First-principles data

We ran r²SCAN+rVV10 on the band of the scissor of BH2 bonded to two Ge (one mode per cell) at the reacting site after the step B2H6(g) → BH3* + BH3(g) (at the two atoms of one dimer (bare Ge and bare Ge)) on otherwise H-covered Ge(001)-2×1 (2.6 nm² cell) (remark: the product may have lower forms) and found that its harmonic normal-mode frequency is 1053 cm^-1 and its ω$_{harm}$ (D in place of H) is 784 cm^-1.
When the B$_\text{Mg}$–B$_\text{Mg}$ center in MgO [Fm-3m, No. 225] (charge -1, C2v symmetry, local vibrational mode: the highest of 5, shared by the defect's B and B) is calculated with PBEsol at r²SCAN's lattice (remark: its lab check passed, but had no case like this), the mode frequency (harmonic) is 1399 cm^-1.
We ran r²SCAN+rVV10 on a gain peak (mostly the N-H stretch of weakly hydrogen-bonded NH bonded to two Si; the 2nd highest in wavenumber of 3 such) in the infrared difference spectrum (after less before, reacting groups only, field normal to the surface, 20 cm-1 line width) of the step N-H* + HfCl4 → N-HfCl3* + HCl on β-phase Si$_{3}$N$_{4}$ (10-10) surface with areal densities of 4.5 NH$_{2}$/nm² and 4.5 NH/nm² (A$_{cell}$ = 1.3 nm²) (remark: such values missed their lab check in r2SCAN+rVV10; the product may have lower forms) and found that its harmonic normal-mode frequency is 3496 cm^-1.
We ran rev-vdW-DF2 on the band of the scissor of BH2 bonded to two Si (one mode per cell) at the reacting site after the step B2H6(g) → BH3* + BH3(g) (at the two atoms of one dimer (bare Si and bare Si)) on otherwise H-terminated Si$_{0.25}$Ge$_{0.75}$(001)-(2×1) (A$_{cell}$ = 2.5 nm²) (remark: the product may have lower forms) and found that its harmonic normal-mode frequency is 1025 cm^-1.
When the band of the Rh-F stretch of F bonded to Mo and Rh (mixed with the skeletal bend at Mo bonded to five F and three Rh; 2 modes per cell) at the reacting site after the step MoF6 → MoF5* + F* on clean Rh(111) surface (A$_{cell}$ = 1.0 nm²) is calculated with DFT (PBEsol) (remark: such values missed their lab check in r2SCAN+rVV10; the product may have lower forms), the harmonic vibrational frequency (intensity-weighted average) is 310 cm^-1.
We ran r2SCAN meta-GGA on the C$_\text{Si}$–Si$_\text{C}$ center in 4H-CSi [P6$_{3}$mc, No. 186] (4H polytype, charge +1, Cs symmetry, local vibrational mode: the 4th highest of 5, mostly of atoms other than the defect's C and Si, in a phonon gap) (remark: its lab check passed, but had no case like this) and found that its mode frequency (harmonic) is 698 cm^-1, its ω$_{harm}$ (¹²C → ¹³C at the defect's C) is 696 cm^-1 and its wavenumber ν̃ in the harmonic approximation (C-13 replacing one C-12 atom 1.67 Å away from the defect's C) is 691 cm^-1.
We ran r²SCAN+rVV10 on the band of the bend of SiH bonded to two Si and Sn (the lower in wavenumber of 2 such; one mode per cell) at the reacting site after the step H* + H* → H2(g) (at neighbouring atoms of two dimers in one row (Si-H and Sn-H)) on H-covered Si(001)-2×1 (2.4 nm² cell) (remark: the product may have lower forms) and found that its harmonic normal-mode frequency is 584 cm^-1 and its ω$_{harm}$ (D in place of H) is 428 cm^-1.
When the band of the rock of CH3 bonded to C (mixed with the twist of CH2 bonded to C and Ir; the higher in wavenumber of 2 such; one mode per cell) at the reacting site before the step Et* + H* → C2H6 (earlier: C2H6 dissociates at a bond to H) on clean Ir(111) surface (A$_{cell}$ = 1.0 nm²) is calculated with r²SCAN+rVV10 (remark: such values missed their lab check in r2SCAN+rVV10), the harmonic normal-mode frequency is 1228 cm^-1 and the ω$_{harm}$ (D in place of H) is 965 cm^-1.
When the band of the rock of CH3 bonded to N (the 2nd highest in wavenumber of 4 such; one mode per cell) at the reacting site after the step Hf-O-H* + SiH(NMe2)3 → Hf-O-SiH(NMe2)2* + HNMe2 (earlier: HfCl4 binds at O-H and loses Cl as HCl, then H2O replaces the grafted group's Cl with OH, releasing HCl (three times)) on α-cristobalite SiO$_{2}$(101) with a single-silanol density of 4.9 nm⁻² (A$_{cell}$ = 1.6 nm²) is calculated with rev-vdW-DF2 (remark: such values missed their lab check in r2SCAN+rVV10; the product may have lower forms), the harmonic normal-mode frequency is 1229 cm^-1.
We ran r2SCAN meta-GGA on the N$_\text{O}$–Y$_\text{Zr}$ center in monoclinic O$_{2}$Zr [P2$_{1}$/c, No. 14] (charge +4, at a 3-fold site of O, C1 symmetry, local vibrational mode: the highest of 3, mainly a stretch of O-N) (remark: its lab check passed, but had no case like this; the structure may be metastable in r2SCAN) and found that its mode frequency (harmonic) is 1339 cm^-1, its localised-mode wavenumber in the harmonic approximation for ¹⁵N rather than ¹⁴N on the defect's N site is 1314 cm^-1 and its harmonic wavenumber after ¹⁶O → ¹⁸O isotopic substitution of one oxygen atom 1.25 Å from the defect's nitrogen is 1309 cm^-1.
When the band of the skeletal bend at N bonded to two C and two Mo (mixed with the antisymmetric Mo-N stretch of N bonded to two C and two Mo; the lower in wavenumber of 2 such; one mode per cell) at the reacting site after the step SiMe3(NMe2) → SiMe3* + NMe2* on clean Mo(110) surface (A$_{cell}$ = 1.1 nm²) is calculated with r²SCAN+rVV10 (remark: such values missed their lab check in r2SCAN+rVV10; the product may have lower forms), the harmonic normal-mode frequency is 386 cm^-1 and the ω$_{harm}$ (D in place of H) is 347 cm^-1.
When the C$_\text{As}$–C$_\text{As}$ center in cubic AsB [F-43m, No. 216] (charge 0, Cs symmetry, local vibrational mode: the 5th highest of 12 found about its light atoms, mainly a stretch of B-C, in a phonon gap) is calculated with r2SCAN meta-GGA (remark: its lab check passed, but had no case like this; the structure may be metastable in r2SCAN; a nearby empty level may soften the modes too much; further local modes may be missing), the mode frequency (harmonic) is 520 cm^-1, the harmonic vibrational frequency with carbon-13 substituted for both of the defect's carbon-12 atoms is 517 cm^-1 and the harmonic local vibrational mode (LVM) frequency with B-10 instead of B-11 at a site 1.81 Å away from the defect's C atom is 538 cm^-1.